DFT results

## wurtzite ZnO (space group P63mc), S on O's site next to a vacancy of Zn, charge -1, spin 1/2, about Cs symmetry, nucleus: Zn with 3 O at 1.94 to 1.96 Å and 1 S at 2.31 Å, 2.31 Å from the atom with the most spin
HSE06 results
remark: this charge is never the stable one; the isotropic part lacks core polarization
isotropic ⁶⁷Zn hyperfine coupling a: -6.44 MHz
axial ⁶⁷Zn hyperfine coupling b (A∥ = a + 2b): 2.33 MHz